First-principles data

We ran HSE06@PBE on In3GaTe4 (indium gallium telluride) (space group P3m1) and found that its calculated band gap is 0.60 eV.
We ran GW (G₀W₀@LDA) on rock-salt CaS (space group Fm-3m) (+1.5% biaxial strain in the (001) plane) and found that its calculated band gap is 4.30 eV. As measured, unstrained CaS (cubic, Fm-3m) has a band gap of 4.52 eV (single crystal, indirect, optical absorption).